DFT results

With PBEsol ΔSCF on HSE06 geometries, we obtain for an added S atom (bonded to 2 Al at 2.26 to 2.28 Å, 1 Ga at 2.47 Å and 1 In at 2.87 Å; 0.6 Å into the amorphous Al2O3 from the interface) at an O vacancy with added S (charge 0; 0.6 Å into the amorphous Al2O3 from the interface) in a stack of a-Al2O3/a-InGa3Zn2O8 stack (remark: atoms' shifts narrowly missed their lab check; one small model of the interface; includes a wider rearrangement of the stack) a core-level S 2p3/2 binding energy (on a scale that puts the mean O 1s line of the amorphous Al2O3 at 531 eV, calibrated to one measured line of each element) of 161.56 eV.